KMgPO4·H2O(010) surface [Pmn2_1] by r2SCAN+rVV10 -> surface energy 0.54 J/m²